Task: estimate the r2SCAN+rVV10 result for Cs3Tl2AgBr9 [P-3m1, no. 164].
Answer: band center ε_4d − EF of occupied Ag states -3.44 eV, Br 4p PDOS per atom integrated over occupied states 5.5 and band center ε_4p − EF of occupied Br states -2.45 eV

Q: What does r2SCAN+U give for KCr(CO3)(PO4) [P21]?
A: The principal EFG component Vzz at the K site is -2.26 ×10²¹ V/m², the EFG asymmetry parameter η at the K site is 0.68, the abs(CQ) for K is 3.29 MHz, the highest-frequency K NQR line is 1.77 MHz, the principal EFG component Vzz at the Cr site is -7.54 ×10²¹ V/m² and the EFG asymmetry parameter η at the Cr site is 0.13.